Computed values

Vacancy-assisted cobalt migration in cubic RuSi (Pm-3m, No. 221) (Si-substitutional, in a pair with V_Si, rich limits at Δμ<sub>i</sub> = 0 or zero vacancy formation energy, whichever is reached first, without other compounds) was studied in RPBE on r²SCAN geometries (remark: the same calculation in r2SCAN missed its lab check; a structure wasn't relaxed in its final electronic state; may not be converged with the cell's size; diffusion in real samples may be far faster), where its activation energy of diffusion with equilibrium vacancies, Ru-rich equals 2.75 eV and its activation energy of diffusion with equilibrium vacancies, Si-rich equals 3.22 eV.
Within optB86b-vdW on r²SCAN geometries, In migration by the vacancy mechanism in TaN (P-6m2) (on N's site, paired with a vacancy of N, rich limits set by the pure elements or spontaneous vacancies, ignoring other compounds) (remark: the same calculation in r2SCAN missed its lab check; may not be converged with the cell's size; a structure wasn't relaxed in its final electronic state; diffusion in real samples may be far faster) is found to have an activation energy of diffusion with equilibrium vacancies, Ta-rich of 5.37 eV and an activation energy of diffusion with equilibrium vacancies, N-rich of 8.04 eV.